We ran DD-PBE0 on F-doped amorphous In-Ga-O (one F_O, In:Ga = 3:1) (at an O site with original Ga–O bonds of 1.89 and 1.98 Å and In–O bonds of 2.15 and 2.45 Å, EF at the CBM, referenced to ½F₂ and ½O₂) (remark: a learned potential made the glass; not checked against measurements; one site in one model) and found that its formation energy of the defect in the +1 charge state is -0.72 eV and its formation energy of the defect in the -1 charge state is 1.84 eV.

We ran scalar-relativistic MP2 on the isolated neutral Cu–Ag diatomic system (collision: head-on, energy: CM frame, electronic state: lowest found) (remark: not checked against measurements) and found that its internuclear separation at closest approach for E = 1 eV is 1.822 Å, its internuclear separation at closest approach for E = 3 eV is 1.726 Å, its internuclear separation at closest approach for E = 10 eV is 1.551 Å, its internuclear separation at closest approach for E = 30 eV is 1.340 Å and its internuclear separation at closest approach for E = 100 eV is 1.084 Å.

When wurtzite ZnO with Ca on 8.33% of the cation sites ((0001) film at 0% biaxial strain, one quasi-random Zn44Ca4O48 cell) is calculated with r2SCAN meta-GGA (remark: not checked against measurements), the cell parameter a is 3.281 Å and the lattice constant c is 5.224 Å.

When a Ruddlesden-Popper Sr₃Ti₂O₇ supercell (2 f.u.) in which Zr replaces 2 of the Ti atoms (lowest arrangement found, stress-free, space group P21/m, the ideal Ruddlesden-Popper cell's axes a ≤ b) is calculated with r²SCAN+rVV10 (remark: not checked against measurements; functionals disagree on whether it's polar; its symmetry isn't settled; includes local shifts around the defects), the polarization estimated from nominal ionic charges is 0.0 μC/cm².